{"compound": "InGaAlP3", "space_group": "Cc", "method": "PET-OMat-S+D3(BJ) (machine-learned potential)", "bulk modulus B [GPa]": 77}
{"compound": "SrNbNO2", "space_group": "Ima2", "system": "Ge substituting for N, 1 in 6", "method": "r2SCAN+D3(BJ)", "remark": "doubtful", "net magnetic moment of the simulation cell (spin only) [μB]": 0.500, "largest on-site spin moment [μB]": 0.132}
{"compound": "Na2LiTlCl6", "space_group": "R3", "system": "neutral Na vacancy (site 1 of 2), 40-atom cell", "method": "DFT (r2SCAN)", "mean outward relaxation of the nearest neighbours around the defect [Å]": 0.020, "largest displacement magnitude among host-lattice atoms [Å]": 0.093}
{"compound": "ordered Cd0.4Zn0.6S", "space_group": "Cm", "system": "(010) surface plane, t_film = 7.8 Å", "method": "r2SCAN+D3(BJ)", "electron affinity χ [eV]": 3.73}
{"compound": "Pb4SeS2", "space_group": "C2/m", "method": "DFT (LDA)", "remark": "doubtful: it includes the strain energy of another functional's geometry", "formation energy [eV/atom]": -0.47}
{"compound": "ordered Ga0.8Al0.2Sb", "space_group": "I-4m2", "system": "(100) surface plane, t_film = 4.3 Å", "method": "DFT (PBEsol)", "γ_surf [J/m2]": 0.49}
{"compound": "tricalcium uranate", "space_group": "R-3", "method": "DFT (PBEsol)", "lattice parameter a [Å]": 9.567, "unit-cell edge length c [Å]": 11.34}
{"compound": "Fe4Ni5", "space_group": "I4/mmm", "system": "(100) surface plane, t_film = 11.3 Å", "method": "DFT (PBEsol)", "net magnetization [μB per atom]": 1.57}
{"compound": "WRu3Si2", "space_group": "P4/mmm", "method": "hybrid DFT (HSE06)", "electronic density of states near the Fermi level (within about 0.2 eV) [states/eV per atom]": 0.272}
{"compound": "Ta3WSe8", "system": "neutral Ta vacancy (VTa) (site 1 of 3) in a sheet, 36-atom supercell", "method": "HSEsol", "electronic density of states near the Fermi level (within about 0.4 eV) [states/eV per atom]": 0.325}
{"compound": "Ba3Ga2Si4", "space_group": "C2/m", "method": "r2SCAN+SOC", "electronic density of states near the Fermi level (within about 0.2 eV) [states/eV per atom]": 0.406}
{"compound": "MgZn3S2Te2", "space_group": "Pm", "method": "hybrid DFT (HSE06)", "directionally averaged hole effective mass (harmonic mean) [m_e]": 0.381}
{"compound": "RbCu4Se3", "space_group": "P4/mmm", "method": "DFT (r2SCAN)", "electronic density of states near the Fermi level (within about 0.4 eV) [states/eV per atom]": 0.493}
{"compound": "Al2B5N7", "space_group": "R3m", "system": "C at the N position (CN) (site 4 of 7), 14.3% C-doped", "method": "hybrid DFT (HSE06)", "theoretical largest Eg near the Fermi energy [eV]": 1.018, "theoretical ε(lowest unoccupied) − ε(highest occupied) [eV]": 0.000}
{"compound": "CaAuBi", "space_group": "Cmc2_1", "system": "neutral Ca vacancy (VCa), 24-atom supercell", "method": "DFT (r2SCAN)", "mean outward relaxation of the nearest neighbours around the defect [Å]": -0.028, "largest displacement magnitude among host-lattice atoms [Å]": 0.401}
{"compound": "Hf2Mn3Ge", "space_group": "P6_3/mmc", "system": "(10-10) surface plane, t_film = 8.5 Å", "method": "HISS", "electronic density of states near the Fermi level (within about 0.2 eV) [states/eV per atom]": 0.442, "spin polarization near the Fermi level [%]": -45.70, "largest on-site spin moment [μB]": 4.256}